Pd3Te4 (I41/amd), Pt substituting for Pd (4-fold site), 1 in 12 / DFT-r2SCAN / density of states within about 0.4 eV of the Fermi level 0.530 states/eV per atom
NaIBr2 (P63/mmc), Se substituting for Br, 1 in 16 / DFT-HSE06 / calculated widest gap near the Fermi level 1.578 eV / calculated gap between filled and empty levels 0.000 eV / net spin moment of the cell 1 μB / largest spin moment on one atom 0.331 μB
WPtAu (P4/nmm) / DFT-r2SCAN / density of states within about 0.2 eV of the Fermi level 0.411 states/eV per atom
trigonal BaSi2 (P-3m1) / WC / density of states within about 0.4 eV of the Fermi level 0.357 states/eV per atom
(11-20) rhombohedral Ga3AlP2Sb2 surface (R3m), 10.2 Å slab / DFT-HSE06 / ionization energy 5.20 eV
orthorhombic BaPb4Te2S3 (Imm2) / MS1 (remark: doubtful: it includes the strain energy of another functional's geometry) / formation energy -0.74 eV per atom
tetragonal SrPtCuGa2 (P4/nmm) / DFT-PBEsol / formation energy -0.59 eV per atom
monoclinic Au3Cd5 (C2/c), Sn(Cd) center (6-fold site), 1 of 20 replaced / DFT-PBEsol (remark: doubtful) / substitution energy 0.57 eV